| crystal | space group | case | functional | remark | result |
|---|---|---|---|---|---|
| BaLa2O4 | #63 | P replacing O (next to 2 Ba and 2 La), 12.5% P doping | r²SCAN | doubtful | total spin magnetic moment of the cell 0.143 μ_B; maximum atom-resolved spin moment 0.100 μ_B |
| MgSiO3 post-perovskite | - | B replacing Si, site fraction 1/12 | r2SCAN+D3(BJ)-ATM | - | total spin magnetic moment of the cell 1 μ_B; maximum atom-resolved spin moment 0.502 μ_B |
| Ca3Co2O6 | #167 | Ir replacing Co (site 1 of 2), site fraction 1/8 | BLYP | - | total spin magnetic moment of the cell 12 μ_B; maximum atom-resolved spin moment 2.693 μ_B |
| Rb2MnCl5Br | #107 | neutral Mn vacancy, 36-atom supercell | GGA-PBEsol | - | total spin magnetic moment of the cell 9 μ_B; maximum atom-resolved spin moment 2.883 μ_B |
| gamma-PbGe4O9 | - | neutral Ge vacancy (site 1 of 3), 28-atom supercell | GGA-PBEsol | - | total spin magnetic moment of the cell 0.074 μ_B; maximum atom-resolved spin moment 0.239 μ_B |
| CaSc4NiO8 | #160 | F replacing O (next to 1 Ni and 3 Sc), site fraction 1/16 | r²SCAN | - | total spin magnetic moment of the cell 3 μ_B; maximum atom-resolved spin moment 1.665 μ_B |
| La2PdO2 | #139 | Gd replacing La, site fraction 1/10 | HSE | doubtful | total spin magnetic moment of the cell 7.5 μ_B; maximum atom-resolved spin moment 6.948 μ_B |
| Sc4C3 | #220 | As replacing C, site fraction 1/12 | HSE | doubtful | total spin magnetic moment of the cell 0.000 μ_B; maximum atom-resolved spin moment 0.000 μ_B |
| MnNi14As | #123 | neutral Ni vacancy (site 1 of 5), 32-atom supercell | r²SCAN | doubtful | total spin magnetic moment of the cell 24.25 μ_B |
| hexagonal InGaO3 | - | Re replacing Ga, 25% Re doping | PBEsol+SOC | doubtful | total spin magnetic moment of the cell 0.377 μ_B; maximum atom-resolved spin moment 0.307 μ_B; highest atom-resolved orbital moment mL in absolute value 0.164 μ_B |
| Na4TlI5 | Immm | Pb substituting for Na (site 1 of 2), 1 in 12 | r²SCAN | - | total spin magnetic moment of the cell 1 μ_B; maximum atom-resolved spin moment 0.434 μ_B |
| Ba2V3O9 | #4 | Sr replacing Ba (10-fold site), site fraction 1/4 | GGA-PBEsol | - | total spin magnetic moment of the cell 2 μ_B; maximum atom-resolved spin moment 0.709 μ_B |
| monoclinic InVO4 | #12 | Nb replacing In (site 1 of 2), 25% Nb doping | TASK | - | total spin magnetic moment of the cell 2 μ_B; maximum atom-resolved spin moment 0.970 μ_B |
| Ba3V4O13 | C2/c | Br substituting for O (site 1 of 7), 1 in 26 | MS-B86bl | - | total spin magnetic moment of the cell 1 μ_B; maximum atom-resolved spin moment 0.483 μ_B |
| CaGa4O7 | #15 | Pb replacing Ga (site 2 of 2), site fraction 1/8 | r²SCAN | - | total spin magnetic moment of the cell 1 μ_B; maximum atom-resolved spin moment 0.212 μ_B |
| Co6AlGe | P4/mmm | neutral Co vacancy (site 2 of 3), 32-atom cell | SOGGA | doubtful | total spin magnetic moment of the cell 28.16 μ_B |
| In3Al3P2As4 | #156 | Ge replacing P (next to 4 Al), site fraction 1/6 | DFT-LDA | doubtful: the moment doesn't fit the electron count, so bands are partly filled on this k-mesh | total spin magnetic moment of the cell 0.520 μ_B; maximum atom-resolved spin moment 0.060 μ_B |
| Ba3NiO4 | #167 | Cu replacing Ni, site fraction 1/4 | AK13 | - | total spin magnetic moment of the cell 7.001 μ_B; maximum atom-resolved spin moment 1.406 μ_B |
| CaBiO3 | #146 | Na replacing Ca (site 2 of 2), 25% Na doping | DFT-LDA | doubtful: the moment doesn't fit the electron count, so bands are partly filled on this k-mesh | total spin magnetic moment of the cell 0.878 μ_B; maximum atom-resolved spin moment 0.128 μ_B |
| CaB2H8 | P42/m | Y substituting for Ca, 1 in 4 | HLE16 | - | total spin magnetic moment of the cell 1.001 μ_B; maximum atom-resolved spin moment 0.719 μ_B |
| n = 2 Ruddlesden–Popper Sr3Ti2O7 | - | H replacing O (site 2 of 3), site fraction 1/14 | r²SCAN | doubtful: the moment doesn't fit the electron count, so bands are partly filled on this k-mesh | total spin magnetic moment of the cell 0.550 μ_B; maximum atom-resolved spin moment 0.202 μ_B |
| Ni3V2O8 | #64 | In replacing Ni (site 2 of 2), site fraction 1/6 | r2SCAN+rVV10 | - | total spin magnetic moment of the cell 9 μ_B; maximum atom-resolved spin moment 1.600 μ_B |
| Mn4CrO8 | C2/m | Zn substituting for Mn (site 2 of 3), 1 in 8 | HSE12s | not the ground state | total spin magnetic moment of the cell 31 μ_B; maximum atom-resolved spin moment 4.413 μ_B |
| Ga6TeSe2S3 | P3m1 | Si substituting for Ga (site 5 of 6), 5.56% Si | r2SCAN0 | doubtful | total spin magnetic moment of the cell 0.500 μ_B; maximum atom-resolved spin moment 0.039 μ_B |
| Zn3Ta2O8 | #15 | Lu replacing Ta, site fraction 1/4 | r²SCAN | - | total spin magnetic moment of the cell 2 μ_B; maximum atom-resolved spin moment 0.651 μ_B |
| rock-salt NbC | #225 | Fe replacing Nb, site fraction 1/27 | GGA-PBEsol | doubtful | total spin magnetic moment of the cell 3.26 μ_B; maximum atom-resolved spin moment 2.583 μ_B |
| C | #227 | substitutional Ni, site fraction 1/54 | r²SCAN | doubtful | total spin magnetic moment of the cell 1.999 μ_B; maximum atom-resolved spin moment 0.940 μ_B |
| 1T-SnSe2 | P-3m1 | Cu substituting for Sn, 1 in 9 | LDA+U | doubtful: it relaxed to a cell whose proportions differ from the given one's by over 8% | total spin magnetic moment of the cell 0.750 μ_B; maximum atom-resolved spin moment 0.095 μ_B |
| Sc3GaO6 | R-3 | Pb substituting for Sc, 1 in 12 | r²SCAN | - | total spin magnetic moment of the cell 1 μ_B; maximum atom-resolved spin moment 0.196 μ_B |
| RbFeS2 | Immm | Mn substituting for Fe, 1 in 8 | r²SCAN | - | total spin magnetic moment of the cell 1 μ_B; maximum atom-resolved spin moment 3.331 μ_B |
| K4Na2AsBi | P-6m2 | S substituting for As, 1 in 4 | HSEsol | doubtful | total spin magnetic moment of the cell 1 μ_B |
| BaNi2As2O8 | #148 | Ir replacing As, site fraction 1/8 | r2SCAN+rVV10 | - | total spin magnetic moment of the cell 16 μ_B; maximum atom-resolved spin moment 1.696 μ_B |